hexagonal GaN, P(N)–P(N) pair, q = +1, S = 1/2, approximate Cs symmetry
functional: DD-PBE0 on HSE06 geometries
remark: this charge is never the stable one
net spin on all the Ga atoms: 0.17 electrons
net spin on all the N atoms: 0.28 electrons
net spin on all the P atoms: 0.55 electrons

InGaZnO₄ (P2/m), Rh(Ga), Ga/Zn order: rows, defect charge: -1, electron spin S: 1/2, approx. point group: Cs
functional: DFT-HSE06
net spin on all the Ga atoms: 0.00 electrons
net spin on all the In atoms: 0.00 electrons
net spin on all the O atoms: 0.15 electrons
net spin on all the Rh atoms: 0.81 electrons
net spin on all the Zn atoms: 0.03 electrons

zincblende GaP, V(Ga)–S(P) pair, defect charge 0, total spin 1, approximate point group C3v
functional: DFT-HSE06
net spin on all the Ga atoms: 0.16 electrons
net spin on all the P atoms: 1.83 electrons
net spin on all the S atoms: 0.01 electrons

monoclinic Ga₂O₃, Nb(Ga), net charge +1, electron spin 1/2, host Ga site with 6 bonds to O averaging 2.00 Å, symmetry close to Cs
functional: DFT-HSE06
net spin on all the Ga atoms: 0.04 electrons
net spin on all the Nb atoms: 0.79 electrons
net spin on all the O atoms: 0.17 electrons